Simulation summary

a-InZnO (In:Zn = 1:2), O atom (bonded to 1 In and 3 Zn; 3.36 Å from the defect) at interstitial H (charge -1; as H on metal; nearest metals Zn at 1.6 Å, Zn at 1.8 Å, Zn at 2.3 Å, Zn at 3.1 Å and In at 3.3 Å)
functional: r²SCAN
remark: such values missed their lab check; a learned potential made the glass; usually not the lowest form at this charge; includes a lasting rearrangement of the glass
¹⁷O quadrupole coupling constant (C_Q): -3.43 MHz
quadrupole asymmetry parameter η: 0.47

amorphous InGaZnO4 of low density (5.24 g/cm³), O atom (bonded to 2 In, 1 Ga and 1 Zn; 2.65 Å from the defect) at interstitial H (charge -1; as H on metal; nearest metals Ga at 1.6 Å, Ga at 2.5 Å, In at 2.7 Å, Ga at 3.2 Å and Ga at 3.8 Å)
functional: r²SCAN
remark: such values missed their lab check; a learned potential made the glass; usually not the lowest form at this charge
¹⁷O quadrupole coupling constant (C_Q): 2.44 MHz
quadrupole asymmetry parameter η: 0.19